Q: What does r²SCAN + T-matrix and Boltzmann transport give for the point defect Zr_{Si} in 4H-silicon carbide (4H structure, k site of the Si sublattice, charge state 0, n_def = 1e20 cm⁻³) (remark: this method missed its lab check)?
A: The mean phonon-defect scattering rate at 2 THz (mass perturbation only) is 0.43 ns⁻¹, the mean phonon-defect scattering rate at 3 THz (mass perturbation only) is 2.9 ns⁻¹, the mean phonon-defect scattering rate at 4 THz (mass perturbation only) is 15 ns⁻¹, the mean phonon-defect scattering rate at 6 THz (mass perturbation only) is 290 ns⁻¹, the mean phonon-defect scattering rate at 8 THz (mass perturbation only) is 97 ns⁻¹ and the mean phonon-defect scattering rate at 12 THz (mass perturbation only) is 59 ns⁻¹.